Calculated properties

1. gas-phase reaction Ag(iPr-fmd) → Ag + iPr-fmd, iPr-fmd: N,N'-diisopropylformamidinato: PBE0-D3(BJ) (remark: not checked against measurements) bond dissociation enthalpy at 298 K 186.9 kJ/mol, reaction entropy at 298 K and 1 bar 140 J/(mol K)
2. gas-phase reaction Hf(NMe2)3(OMe) → Hf(NMe2)3 + OMe: CCSD(T)//PBE0-D3(BJ) (remark: not checked against measurements) bond dissociation enthalpy at 298 K 512.8 kJ/mol
3. gas-phase reaction Ir(Me-amd)(cod) → Ir(cod) + Me-amd, Me-amd: N,N'-dimethylacetamidinato, cod: 1,5-cyclooctadiene: ωB97M(2)//PBE0-D3(BJ) (remark: not checked against measurements) bond dissociation enthalpy at 298 K 487.3 kJ/mol
4. gas-phase reaction TaEtCl4 → TaCl4 + Et: CCSD(T)//PBE0-D3(BJ) bond dissociation enthalpy at 298 K 216.4 kJ/mol